{"formula": "2H-Se2W", "case": "N_i", "xc": "G0W0@r2SCAN + r2SCAN+rVV10 relaxation energies", "remark": "a lower state may be missing; not converged with the cell's size; not checked against measurements", "acceptor ionization energy (0/-1) [eV]": 0.76}
{"formula": "gas-phase DI channel e⁻ + IrFCl3 → 2e⁻ + IrCl3⁺ + F", "xc": "B2GP-PLYP-D3(BJ)//ωB97X-D3(BJ)", "remark": "not checked against measurements; a ground state's spin is unsure", "thermochemical onset at 0 K [eV]": 12.38}
{"formula": "the gas-phase dissociative ionization e⁻ + Zr(NEt2)2 → Zr(NEt2)⁺ (rearranged) + NEt2 + 2 e⁻", "xc": "PBE0-D3(BJ)//ωB97X-D3(BJ)", "remark": "not checked against measurements; a ground state's spin is unsure", "thermochemical onset at 0 K [eV]": 9.17}
{"formula": "NH2N(a) → NHN(a) + H(a) on the Ni(111) facet", "xc": "r2SCAN+rVV10//rev-vdW-DF2", "remark": "not checked against measurements", "reaction energy at infinite separation of the adsorbed species [eV]": 0.25}
{"formula": "reaction MoCp(CO)2(NO)* → Mo(cyclo[CCHCHCHCH])(CO)2(NO)* + H* on Mo(110) precovered with 1.7 (Cp) per nm²", "case": "in-plane cell area 1.75 nm²", "xc": "optB88-vdW//rev-vdW-DF2", "remark": "the same calculation in rev-vdW-DF2 missed its lab check on clean surfaces' barriers; the barrier may be too high, as the path starts above the reactants' lowest state; the clean surface's value is doubtful", "transition-state destabilisation relative to the clean surface, both energies referenced to the gas (positive = less stable) [eV]": 0.16}
{"formula": "bare TiN(100) versus amorphous Si3N4 with 4.3 NH2 and 4.3 NH per nm²", "case": "initial uptake of (2,4-dimethylpentadienyl)(ethylcyclopentadienyl)ruthenium after the inhibitor aniline (100 Pa; a full layer wherever it stays), precursor at 10 Pa", "xc": "transition-state theory on r2SCAN+rVV10 (no better than guessing on published processes)", "remark": "this method missed its lab check on sticking probabilities; first steps on ideal surfaces, not a film's selectivity; one patch of a glass that a learned potential made; the slab has a lower form; this approach missed its lab check on selectivity; uptake on Si3N4 may be too low; uptake on TiN(100) is rough", "log10 of the uptake rate on TiN(100) over that on Si3N4 at 250 °C": -38.2, "log10 of the uptake rate on TiN(100) over that on Si3N4 at 350 °C": -33.0}
{"formula": "reduced-density amorphous InGaZnO4 (ρ = 4.75 g cm⁻³)", "case": "O atom (bonded to 2 In and 1 Zn at 1.94 to 2.11 Å), defect-free, melt-quenched sample 6", "xc": "HSE06 on r2SCAN geometries", "remark": "such values missed their lab check; a learned potential made the glass", "¹⁷O quadrupole coupling constant (C_Q) [MHz]": 5.85}
{"formula": "single CO molecule interacting with a perfect freestanding hexagonal SiO2 bilayer", "xc": "RPBE-D3(0) on r2SCAN+rVV10 geometries", "remark": "r2SCAN+rVV10 missed its lab check on the few such cases measured; partly strain, at r2SCAN+rVV10's lattice constant", "ΔETS for permeation (vs. free gas) [eV]": 0.95, "diffusion barrier through the sheet, starting from the physisorption site [eV]": 1.07, "E(highest point of passage) − E(well inside the opening) [eV]": 0.75}
{"formula": "amorphous Al2O3 film on amorphous InGaZn4O7", "case": "O atom (bonded to 1 Al at 1.71 Å and 2 Zn at 1.90 to 1.93 Å; 4.3 Å from the defect's centre; 0.1 Å into the amorphous Al2O3 from the interface) at an O vacancy with 2 N in place of 2 O beside it (charge 0; 1.3 Å into the amorphous Al2O3 from the interface) in a stack", "xc": "HSE06 ΔSCF", "remark": "atoms' shifts narrowly missed their lab check; one small model of the interface; includes a wider rearrangement of the stack; atoms move off their sites; includes this model's interface dipole", "ΔBE(O 1s) vs. the interior mean of defect-free amorphous InGaZn4O7 [eV]": -0.57}
{"formula": "cerium-doped Hf0.5Zr0.5O2 in the polar Pca2_1 phase, Ce on 6.25% of cation sites", "case": "(001) epitaxial film, biaxial strain of +1%, alloy modelled by one Hf15Zr15Ce2O64 SQS, spatially uniform switching via a tetragonal structure", "xc": "DFT (PBEsol)", "remark": "not checked against measurements; the tetragonal structure is no minimum here, so the path may pass by others", "switching barrier Eb [meV per formula unit]": 51.9, "energy of the switched state relative to the initial state, with the dopant sites unchanged [meV per formula unit]": 2.8, "c-axis spontaneous polarization, half the polarization change on switching [μC/cm²]": 48.3}
{"formula": "reaction SiH2SiH2* → 2 SiH2* on Si-terminated MnP-type RhSi(011) (axes b < a < c)", "xc": "rev-vdW-DF2", "breaking Si–Si bond length in the transition state [Å]": 3.15, "absolute value of the transition-state imaginary frequency, frozen slab [1/cm]": 79, "q_ads(TS), net Bader charge [e]": 0.67, "zero-point energy correction to the forward activation energy [eV]": 0.02}
{"formula": "(La, Ta) co-doped monoclinic HfO2 (P21/c) with 6.25% La and 6.25% Ta on the cation sites", "case": "unstressed, disorder represented by a single Hf28La2Ta2O64 quasirandom cell", "xc": "HSE06 hybrid DFT", "remark": "not checked against measurements", "theoretical band-gap energy (counting any defect levels) [eV]": 5.24}
{"formula": "an O vacancy in amorphous In-Zn oxide (In:Zn = 5:1)", "case": "174-atom sample no. 2, Fermi level at the conduction band minimum, against ½O2", "xc": "HISS", "remark": "a learned potential made the glass; not checked against measurements", "formation plus migration energy for long-range diffusion, from the lowest-energy site, charge state +2 [eV]": 3.17}
{"formula": "6.25 cat.% Al-doped tetragonal Hf0.5Zr0.5O2 (P42/nmc) with 1.56% compensating plus 3.12% uncompensated vacancies on the O sites", "case": "unstressed, disorder represented by a single Hf15Zr15Al2O61 quasirandom cell", "xc": "DFT (PBEsol)", "remark": "the same calculation in r2SCAN+rVV10 missed its lab check; the cell is held, and may deform if free; functionals disagree widely", "average low-frequency dielectric constant at constant strain": 79.3, "minimum principal value of the static relative permittivity tensor at fixed strain": 20.2, "intermediate principal clamped static permittivity ε^S": 67.8, "largest principal low-frequency dielectric constant, clamped (fixed strain)": 150.0}
{"formula": "amorphous indium gallium zinc oxide with an atomic ratio of In:Ga:Zn = 1:3:6", "case": "In atom (bonded to 5 O; 3.92 Å from the defect) at an O vacancy (charge +2; the missing O was bonded to 1 In and 2 Zn; nearest metals In at 2.3 Å, Zn at 2.6 Å, Zn at 2.9 Å, Zn at 2.9 Å and Zn at 3.1 Å)", "xc": "r2SCAN meta-GGA", "remark": "such values missed their lab check, which had only other elements; a learned potential made the glass", "¹¹⁵In quadrupolar coupling constant C_Q [MHz]": 238, "EFG asymmetry parameter η": 0.33}
{"formula": "Ru(10-15) with adsorbed NHN", "xc": "rev-vdW-DF2", "remark": "this method missed its lab check", "formation energy (reference species: NH3(g), H2(g)) [eV]": 0.22}